{"formula": "an adlayer of CH3CH(CH2)CH3 on Al/Ni-terminated NiAl(110)", "case": "0.94 nm² cell", "xc": "rev-vdW-DF2", "remark": "not checked against measurements; the surface itself rearranges; a forced packing, past saturation", "average formation energy per adsorbate with respect to CH4 and H2 gases, 6.4 adsorbates/nm² [eV]": 3.43}
{"formula": "an adlayer of BH on Mo(111)", "case": "1.2 nm² cell", "xc": "RPBE//rev-vdW-DF2", "remark": "at best metastable in rev-vdW-DF2; a forced packing, past saturation", "average formation energy per adsorbate with respect to BH3 and H2 gases, 23.3 adsorbates/nm² [eV]": -1.03}
{"formula": "adsorbed layer of C atoms on Si-terminated C54-TiSi2(111)", "case": "1.36 nm² surface supercell", "xc": "RPBE//rev-vdW-DF2", "remark": "not checked against measurements; the surface itself rearranges; lies above a mixture of thinner and denser layers in rev-vdW-DF2", "average formation energy per adsorbate with respect to CH4 and H2 gases, 8.8 adsorbates/nm² [eV]": 2.36, "average formation energy per adsorbate with respect to CH4 and H2 gases, 9.5 adsorbates/nm² [eV]": 2.35}
{"formula": "(001) facet of θ-CuAl2, Al-terminated, with adsorbed CH", "case": "1.46 nm² surface supercell", "xc": "RPBE//rev-vdW-DF2", "remark": "not checked against measurements; the surface itself rearranges", "average formation energy per adsorbate with respect to CH4 and H2 gases, 9.6 adsorbates/nm² [eV]": 1.45}
{"formula": "layer of O adatoms on the Al-terminated (110) surface of Al3Ta", "case": "1.4 nm² surface supercell", "xc": "r2SCAN+rVV10//rev-vdW-DF2", "remark": "not checked against measurements; the surface itself rearranges; may be far too high, as forms that rebuild the surface were set aside", "average formation energy per adsorbate at a coverage of 21.5 nm⁻², relative to gas-phase O2 [eV]": -4.36}
{"formula": "fluorine adatom layer on the CoAl(110) surface exposing both aluminum and cobalt", "case": "0.91 nm² surface supercell", "xc": "optB88-vdW//rev-vdW-DF2", "remark": "not checked against measurements; lies above a mixture of thinner and denser layers in rev-vdW-DF2", "average formation energy per adsorbate at a coverage of 6.6 nm⁻², relative to gas-phase F2 [eV]": -3.78}
{"formula": "C5H5 adsorbed on Ir(111)", "case": "1.61 nm² surface supercell", "xc": "optB88-vdW//rev-vdW-DF2", "remark": "not checked against measurements", "average formation energy per adsorbate with respect to CH4 and H2 gases, 4.3 adsorbates/nm² [eV]": 5.10}
{"formula": "adlayer of iPr-amd on Co/Si-terminated CoSi(100)", "case": "1.56 nm² cell, iPr-amd: N,N'-diisopropylacetamidinate", "xc": "rev-vdW-DF2", "remark": "not checked against measurements; a forced packing, past saturation", "average formation energy ΔE_form per adsorbed species at 2.6 adsorbates/nm², with gaseous CH4, NH3 and H2 as references [eV]": 6.21}
{"formula": "CN/Rh(111)", "case": "1.01 nm² surface supercell", "xc": "r2SCAN+rVV10//rev-vdW-DF2", "remark": "the slab's lower magnetic state isn't used", "average formation energy ΔE_form per adsorbed species at 1.0 adsorbates/nm², with gaseous CH4, NH3 and H2 as references [eV]": 2.32, "average formation energy ΔE_form per adsorbed species at 2.0 adsorbates/nm², with gaseous CH4, NH3 and H2 as references [eV]": 2.34, "average formation energy ΔE_form per adsorbed species at 4.0 adsorbates/nm², with gaseous CH4, NH3 and H2 as references [eV]": 2.39, "average formation energy ΔE_form per adsorbed species at 6.0 adsorbates/nm², with gaseous CH4, NH3 and H2 as references [eV]": 2.55, "average formation energy ΔE_form per adsorbed species at 7.0 adsorbates/nm², with gaseous CH4, NH3 and H2 as references [eV]": 2.66, "average formation energy ΔE_form per adsorbed species at 7.9 adsorbates/nm², with gaseous CH4, NH3 and H2 as references [eV]": 2.78}
{"formula": "chlorine adatom layer on the NiSi(111) surface exposing both nickel and silicon", "case": "1.16 nm² surface supercell", "xc": "RPBE//rev-vdW-DF2", "remark": "not checked against measurements; the surface itself rearranges; may be far too high, as forms that rebuild the surface were set aside", "average formation energy per adsorbate at a coverage of 12.1 nm⁻², relative to gas-phase Cl2 [eV]": -0.89}
{"formula": "C adlayer on the Si-terminated t-MoSi2(112) surface", "case": "1.24 nm² surface supercell", "xc": "r2SCAN+rVV10//rev-vdW-DF2", "remark": "not checked against measurements; the surface itself rearranges", "average formation energy per adsorbate with respect to CH4 and H2 gases, 2.4 adsorbates/nm² [eV]": 2.49, "average formation energy per adsorbate with respect to CH4 and H2 gases, 4.8 adsorbates/nm² [eV]": 2.50}
{"formula": "adsorbed atomic silicon on Si-terminated NiSi2(111)", "case": "1.15 nm² surface supercell", "xc": "rev-vdW-DF2", "remark": "not checked against measurements", "average formation energy per adsorbate with respect to SiH4 and H2 gases, 0.9 adsorbates/nm² [eV]": -0.13, "average formation energy per adsorbate with respect to SiH4 and H2 gases, 2.6 adsorbates/nm² [eV]": -0.08, "average formation energy per adsorbate with respect to SiH4 and H2 gases, 7.8 adsorbates/nm² [eV]": -0.07, "average formation energy per adsorbate with respect to SiH4 and H2 gases, 15.6 adsorbates/nm² [eV]": -0.08}
{"formula": "CN/Ni(111)", "case": "0.85 nm² surface supercell", "xc": "rev-vdW-DF2", "remark": "not checked against measurements; the surface itself rearranges; at best metastable in rev-vdW-DF2", "average formation energy ΔE_form per adsorbed species at 10.6 adsorbates/nm², with gaseous CH4, NH3 and H2 as references [eV]": 2.88}
{"formula": "layer of adsorbed NH2 on β-Mo2N(001) with mixed Mo/N termination", "case": "1.08 nm² surface supercell", "xc": "r2SCAN+rVV10//rev-vdW-DF2", "remark": "not checked against measurements", "average formation energy per adsorbate with respect to NH3 and H2 gases, 0.9 adsorbates/nm² [eV]": -1.12, "average formation energy per adsorbate with respect to NH3 and H2 gases, 3.7 adsorbates/nm² [eV]": -1.14, "average formation energy per adsorbate with respect to NH3 and H2 gases, 5.6 adsorbates/nm² [eV]": -1.14, "average formation energy per adsorbate with respect to NH3 and H2 gases, 6.5 adsorbates/nm² [eV]": -1.11, "average formation energy per adsorbate with respect to NH3 and H2 gases, 7.4 adsorbates/nm² [eV]": -1.09, "average formation energy per adsorbate with respect to NH3 and H2 gases, 9.3 adsorbates/nm² [eV]": -0.97}
{"formula": "adlayer of MeCp on Si-terminated ZrSi2(021) (axes c < a < b)", "case": "1.53 nm² surface supercell", "xc": "RPBE//rev-vdW-DF2", "remark": "not checked against measurements", "average formation energy per adsorbate with respect to CH4 and H2 gases, 0.7 adsorbates/nm² [eV]": 7.20, "average formation energy per adsorbate with respect to CH4 and H2 gases, 1.3 adsorbates/nm² [eV]": 7.24, "average formation energy per adsorbate with respect to CH4 and H2 gases, 2.0 adsorbates/nm² [eV]": 7.38, "average formation energy per adsorbate with respect to CH4 and H2 gases, 2.6 adsorbates/nm² [eV]": 7.57, "average formation energy per adsorbate with respect to CH4 and H2 gases, 3.3 adsorbates/nm² [eV]": 7.76, "average formation energy per adsorbate with respect to CH4 and H2 gases, 3.9 adsorbates/nm² [eV]": 7.94}
{"formula": "NH adlayer on the Co/Si-terminated CoSi2(110) surface", "case": "1.21 nm² surface supercell", "xc": "r2SCAN+rVV10//rev-vdW-DF2", "remark": "not checked against measurements; the surface itself rearranges; at best metastable in rev-vdW-DF2; may be too high, as it was run without spin", "average formation energy per adsorbate with respect to NH3 and H2 gases, 12.4 adsorbates/nm² [eV]": -0.30}
{"formula": "adlayer of Me-amd on Al/Sc-terminated Al3Sc(111)", "case": "1.16 nm² cell, Me-amd: N,N'-dimethylacetamidinate", "xc": "optB88-vdW//rev-vdW-DF2", "remark": "not checked against measurements", "average formation energy ΔE_form per adsorbed species at 0.9 adsorbates/nm², with gaseous CH4, NH3 and H2 as references [eV]": 2.54, "average formation energy ΔE_form per adsorbed species at 1.7 adsorbates/nm², with gaseous CH4, NH3 and H2 as references [eV]": 2.50, "average formation energy ΔE_form per adsorbed species at 2.6 adsorbates/nm², with gaseous CH4, NH3 and H2 as references [eV]": 2.53, "average formation energy ΔE_form per adsorbed species at 3.4 adsorbates/nm², with gaseous CH4, NH3 and H2 as references [eV]": 2.85}
{"formula": "adlayer of atomic Al on Al-terminated γ-TiAl(110)", "case": "1.37 nm² surface supercell", "xc": "r2SCAN+rVV10//rev-vdW-DF2", "remark": "not checked against measurements; lies above a mixture of thinner and denser layers in rev-vdW-DF2; the slab's lower magnetic state isn't used", "integral formation energy per adsorbate at 2.2 nm⁻², Al(s) reference [eV]": -0.05, "integral formation energy per adsorbate at 4.4 nm⁻², Al(s) reference [eV]": -0.06, "integral formation energy per adsorbate at 6.6 nm⁻², Al(s) reference [eV]": -0.07, "integral formation energy per adsorbate at 13.1 nm⁻², Al(s) reference [eV]": -0.10, "integral formation energy per adsorbate at 15.3 nm⁻², Al(s) reference [eV]": -0.10}
{"formula": "an adlayer of CH3O on Si-terminated Mo5Si3(110)", "case": "1.01 nm² cell", "xc": "rev-vdW-DF2", "remark": "not checked against measurements", "average formation energy ΔE_form per adsorbed species at 1.0 adsorbates/nm², with gaseous CH4, H2O and H2 as references [eV]": -0.10, "average formation energy ΔE_form per adsorbed species at 2.0 adsorbates/nm², with gaseous CH4, H2O and H2 as references [eV]": -0.07, "average formation energy ΔE_form per adsorbed species at 3.0 adsorbates/nm², with gaseous CH4, H2O and H2 as references [eV]": -0.05, "average formation energy ΔE_form per adsorbed species at 6.0 adsorbates/nm², with gaseous CH4, H2O and H2 as references [eV]": 0.10, "average formation energy ΔE_form per adsorbed species at 8.0 adsorbates/nm², with gaseous CH4, H2O and H2 as references [eV]": 0.20, "average formation energy ΔE_form per adsorbed species at 9.0 adsorbates/nm², with gaseous CH4, H2O and H2 as references [eV]": 0.30}
{"formula": "an adlayer of OH on Co(0001)", "case": "0.85 nm² cell", "xc": "r2SCAN+rVV10//rev-vdW-DF2", "remark": "not checked against measurements; at best metastable in rev-vdW-DF2", "average formation energy per adsorbate with respect to H2O and H2 gases, 11.8 adsorbates/nm² [eV]": -0.52, "average formation energy per adsorbate with respect to H2O and H2 gases, 14.1 adsorbates/nm² [eV]": -0.43}
{"formula": "an adlayer of NH2 on Sc/Si-terminated ScSi(010) (axes c < a < b)", "case": "1.16 nm² cell", "xc": "RPBE//rev-vdW-DF2", "remark": "not checked against measurements; the surface itself rearranges; may be far too high, as forms that rebuild the surface were set aside", "average formation energy per adsorbate with respect to NH3 and H2 gases, 12.0 adsorbates/nm² [eV]": -0.17, "average formation energy per adsorbate with respect to NH3 and H2 gases, 12.9 adsorbates/nm² [eV]": -0.08, "average formation energy per adsorbate with respect to NH3 and H2 gases, 13.8 adsorbates/nm² [eV]": 0.02}
{"formula": "SiH3 adlayer on the Si/Ti-terminated Ti5Si3(0001) surface", "case": "1.44 nm² surface supercell", "xc": "optB88-vdW//rev-vdW-DF2", "remark": "not checked against measurements; its magnetic state may differ from rev-vdW-DF2's; the program warned about an electronic state", "average formation energy per adsorbate with respect to SiH4 and H2 gases, 2.8 adsorbates/nm² [eV]": -1.64, "average formation energy per adsorbate with respect to SiH4 and H2 gases, 3.5 adsorbates/nm² [eV]": -1.40, "average formation energy per adsorbate with respect to SiH4 and H2 gases, 6.3 adsorbates/nm² [eV]": -0.90}
{"formula": "an adlayer of SiH on Ru(10-11)", "case": "0.93 nm² cell", "xc": "RPBE//rev-vdW-DF2", "average formation energy per adsorbate with respect to SiH4 and H2 gases, 1.1 adsorbates/nm² [eV]": -1.97, "average formation energy per adsorbate with respect to SiH4 and H2 gases, 4.3 adsorbates/nm² [eV]": -1.90, "average formation energy per adsorbate with respect to SiH4 and H2 gases, 7.6 adsorbates/nm² [eV]": -1.83, "average formation energy per adsorbate with respect to SiH4 and H2 gases, 8.6 adsorbates/nm² [eV]": -1.71, "average formation energy per adsorbate with respect to SiH4 and H2 gases, 9.7 adsorbates/nm² [eV]": -1.63, "average formation energy per adsorbate with respect to SiH4 and H2 gases, 11.9 adsorbates/nm² [eV]": -1.44}
{"formula": "adsorbate layer of CHC on NbSi2(10-12) with Si termination", "case": "1.53 nm² surface supercell", "xc": "RPBE//rev-vdW-DF2", "remark": "not checked against measurements; the surface itself rearranges", "average formation energy per adsorbate with respect to CH4 and H2 gases, 6.5 adsorbates/nm² [eV]": 3.61, "average formation energy per adsorbate with respect to CH4 and H2 gases, 7.8 adsorbates/nm² [eV]": 3.73, "average formation energy per adsorbate with respect to CH4 and H2 gases, 9.1 adsorbates/nm² [eV]": 3.79}